Calculated properties

formula, space group, case, method, electronic density of states near the Fermi level (within about 0.4 eV) [states/eV per atom]
CaBaN4, C2, "neutral point defect Ca(Ba), 24-atom simulation cell", PBEsol, 0.464
Bi5Se8, F-43m, -, r²SCAN, 0.346